MS-PBEl predicts that CaF₂ (P4₂/mnm) has an energy relative to the fluorite phase of 40.21 meV per atom.